{"compound": "Sr5Ag2O8", "space_group": "Immm", "method": "DFT-r2SCAN", "density [g/cm³]": 5.35, "energy above competing phases [meV/atom]": 30, "cohesive energy [eV/atom]": 4.59}
{"compound": "monoclinic SrAsP2", "space_group": "No. 12", "method": "DFT-r2SCAN", "density [g/cm³]": 3.99, "cohesive energy [eV/atom]": 3.59, "states at Fermi level [per eV per atom]": 0.026}